Calculated properties

r²SCAN+rVV10 run on tetragonal (P42/nmc) ZrO2 with Sr on 3.12% of the cation sites and compensating vacancies on 1.56% of the O sites, clamped to the polar phase's (001) plane at +1% biaxial strain, in its own lowest orientation, one quasi-random Zr31SrO63 cell (remark: the tetragonal cell is distorted, and is tetragonal only on average) finished: mean Born effective charge of Sr = 2.64 e, mean Born effective charge of Zr = 5.35 e, mean Born effective charge of O = -2.68 e
r²SCAN+rVV10 run on strontium-doped tetragonal HfO2 (space group P42/nmc) with Sr on 3.12% of its cation sites and compensating vacancies on 1.56% of its O sites, stress-free, one quasi-random Hf31SrO63 cell (remark: the tetragonal cell is distorted, and is tetragonal only on average; the atoms moved further after the cell was relaxed, which leaves some stress) finished: mean Born effective charge of Sr = 2.60 e, mean Born effective charge of Hf = 5.20 e, mean Born effective charge of O = -2.60 e